{"formula": "orthorhombic ordered Sn₀.₅Ge₀.₅O₂", "sg": "Cmmm", "case": "(100)-oriented surface, 13.1 Å thick film", "xc": "PET-OMAD-S (machine-learned potential)", "surface energy [J/m2]": 1.15}
{"formula": "orthorhombic ordered W₀.₆Mo₀.₄", "sg": "Fmmm", "case": "(010)-oriented surface, 4.5 Å thick film", "xc": "DFT-PBEsol", "remark": "doubtful: it includes the strain energy of another functional's geometry", "surface energy [J/m2]": 3.38}
{"formula": "tetragonal HfTa₂C₃", "sg": "I4/mmm", "case": "(110)-oriented surface, 9.0 Å thick film", "xc": "DFT-PBE", "remark": "doubtful: it includes the strain energy of another functional's geometry", "surface energy [J/m2]": 1.53}
{"formula": "ZrTi3N4", "sg": "R-3m", "case": "(11-20) surface, 6.1 Å film", "xc": "DFT-PBE", "surface energy [J/m2]": 2.56}
{"formula": "monoclinic Ta₃GeSi₅", "sg": "C2", "case": "(001)-oriented surface, 6.6 Å thick film", "xc": "DFT-PBEsol", "surface energy [J/m2]": 2.61}
{"formula": "L12 Mg₃Sn", "case": "(111)-oriented surface, 10.3 Å thick film", "xc": "DFT-PBEsol", "surface energy [J/m2]": 0.61}
{"formula": "MgZn2O3", "sg": "Cmc21", "case": "(100) surface, 14.6 Å film", "xc": "rigid-ion Morse (force field)", "surface energy [J/m2]": 1.28}
{"formula": "orthorhombic HfGeO₄", "sg": "Cmmm", "case": "(100)-oriented surface, 9.8 Å thick film", "xc": "CHGNet 0.3.0+D3(BJ) (machine-learned potential)", "surface energy [J/m2]": 1.13}
{"formula": "trigonal ordered Ga₀.₅Al₀.₅P", "sg": "P3m1", "case": "(11-20)-oriented surface, 7.7 Å thick film", "xc": "DFT-r2SCAN", "surface energy [J/m2]": 0.87}
{"formula": "tetragonal AgZr₂", "sg": "I4/mmm", "case": "(001)-oriented surface, 18.2 Å thick film", "xc": "DFT-PBE", "surface energy [J/m2]": 2.28}
{"formula": "NiCu4", "sg": "C2/m", "case": "(001) surface, 10.9 Å film", "xc": "PET-OMat-S (machine-learned potential)", "surface energy [J/m2]": 1.68}
{"formula": "Ni3In2Bi2", "sg": "C2/m", "case": "(110) surface, 8.0 Å film", "xc": "PET-OMat-S (machine-learned potential)", "surface energy [J/m2]": 0.77}